Computed values

At the DFT (PBEsol) level, BaTiO2S (Pm) (-2.4% uniaxial strain along [010], other dimensions held) shows an orientationally averaged effective hole mass (harmonic average) of 0.659 mₑ. At the PBE+D3(BJ) level, a two-dimensional (2D) nanosheet of Bi1 Sb1 Te3 (-3% equibiaxial in-plane strain) shows an orientationally averaged effective hole mass (harmonic average) of 0.226 mₑ. At the DFT (PBE) level, TaSb2BiO10 (Amm2) (remark: doubtful) shows an orientationally averaged effective hole mass (harmonic average) of 3.190 mₑ. According to RPBE, Ge1 N8 Si2 Zr3 (Pm) has an orientationally averaged effective hole mass (harmonic average) of 1.442 mₑ. According to DFT (PBE), Hf1 S8 Zr3 (P1) (uniaxial strain ∥ [100]: -2.4%) has an orientationally averaged effective hole mass (harmonic average) of 0.443 mₑ, an energy relative to the unstrained structure of 2.989 meV/atom and a uniaxial stress (tension positive) of -1.764 GPa. At the DFT (r2SCAN) level, O6 Sn1 Sr2 Ti1 (Amm2) (remark: doubtful) shows an orientationally averaged effective hole mass (harmonic average) of 1.125 mₑ. At the DFT (PBEsol) level, O9 Sn1 Sr3 Ti2 (P4/mmm) (uniaxial strain ∥ [100]: -1.2%) (remark: doubtful) shows an orientationally averaged effective hole mass (harmonic average) of 1.151 mₑ. At the DFT (PBE) level, O9 Pb3 Ti2 Zr1 (Pmm2) (remark: doubtful) shows an orientationally averaged effective hole mass (harmonic average) of 0.589 mₑ.